At the r²SCAN level, Co$_2$Pd$_3$ (R-3m, No. 166) shows an E$_{form}$ of 0.05 eV/atom.
At the r²SCAN level, H$_2$Pd$_3$ (R-3c, No. 167) shows an E$_{form}$ of -0.07 eV/atom.